Calculations on Zn2SSe in P-4m2 with PBEsol (remark: doubtful) yield a lattice contribution to the c-axis thermal conductivity at 300 K of 17.12 W/m·K.